Computed values

* gas-phase dissociative electron attachment e⁻ + TeMe(SMe) → Te(SMe)⁻ + CH3: PBE0-D3(BJ)//ωB97X-D3(BJ) (remark: not checked against measurements) thermochemical threshold energy at 0 K 0.25 eV
* a 4-layer stack of WSi2N4 in AbBcBbA BcCaCcB CaAbAaC AbBcBbA stacking, sites lettered from the bottom, anions in capitals: rev-vdW-DF2 (remark: not checked against measurements) valence band maximum relative to the vacuum above -4.925 eV, conduction band minimum relative to the vacuum above -3.276 eV
* gaseous SrCp, name: (cyclopentadienyl)strontium: ωB97M-V//ωB97X-D3(BJ) (remark: not checked against measurements) vertical ionization energy 4.82 eV, adiabatic ionization energy 4.78 eV, vertical electron affinity 0.71 eV, adiabatic electron affinity 0.81 eV, anion vertical detachment energy 0.81 eV
* gas-phase dissociative ionization e⁻ + Ir(Me-amd)(CO) → Ir(CO)⁺ + Me-amd + 2 e⁻, Me-amd: N,N'-dimethylacetamidinato: r2SCAN-D4//ωB97X-D3(BJ) (remark: not checked against measurements) thermochemical threshold energy at 0 K 12.22 eV
* reaction CpH* → (Cp)* + H* on Rh(111) precovered with 7.9 CO per nm², 1.01 nm² cell: harmonic transition-state theory on RPBE//rev-vdW-DF2 (remark: the reactant is unbound in this method, so this means little) log10 of the forward rate constant in s⁻¹ (200 °C) 10.9, log10 of the forward rate constant in s⁻¹ (300 °C) 11.3, log10 of the forward rate constant in s⁻¹ (400 °C) 11.6
* gaseous InCl2(OH)⁻, doublet, anion of: dichloro(hydroxo)indium: ωB97X-D3(BJ) Hirshfeld charge on the In atom 0.27 e, least positive Hirshfeld charge on one Cl atom -0.45 e, most positive Hirshfeld charge on one Cl atom -0.43 e, Hirshfeld charge on the hydroxo ligand -0.39 e, Hirshfeld spin population on the In atom 0.70, lowest Hirshfeld spin population on one Cl atom 0.09
* Cl on O's site in amorphous In-Zn oxide (In:Zn = 1:2), at an O site originally bonded to Zn at 1.88 Å, In at 2.03 Å, In at 2.05 Å, Fermi level at the conduction band minimum, against ½Cl2 and ½O2: HSE06 (remark: a learned potential made the glass; not checked against measurements; one site in one model; includes a lasting rearrangement of the glass) formation energy (charge +1) 1.52 eV
* AlF3 surface species on a RuAl(100) slab with aluminum termination: RPBE//rev-vdW-DF2 (remark: the same calculation in rev-vdW-DF2 missed its lab check) adsorption energy (negative if bound) -2.13 eV, formation energy (against Al(s), HF(g) and H2(g)) -5.65 eV